DFT results

Calculations on a La<sub>Zr</sub>-Nb<sub>Zr</sub> pair in baddeleyite (O<sub>2</sub>Zr) (charge 0, atom: Nb with 7 O at 1.88 to 2.26 Å, part of the defect) with HSE06 ΔSCF on r²SCAN geometries (remark: such values missed their lab check, which had only other elements) yield a Nb 3d core-level binding energy shift relative to substitutional Nb on the Zr site in charge state +1 of -0.32 eV.
With r²SCAN ΔSCF, we obtain for Nb on Hf's site next to a vacancy of O in monoclinic HfO2 (space group P21/c) (charge +1, on the O site with 4 Hf at 2.14 to 2.25 Å, atom: Nb with 6 O at 1.93 to 2.25 Å, part of the defect) (remark: such values missed their lab check, which had only other elements) a Nb 3d core-level binding energy shift relative to substitutional Nb on the Hf site in charge state +1 of -1.53 eV, an initial-state term of ΔE<sub>B</sub>(Nb 3d) (reference: Nb on the Hf site, defect charge +1) of -1.05 eV and a final-state contribution to the Nb 3d core-level shift relative to Nb on the Hf site in charge state +1 of -0.48 eV.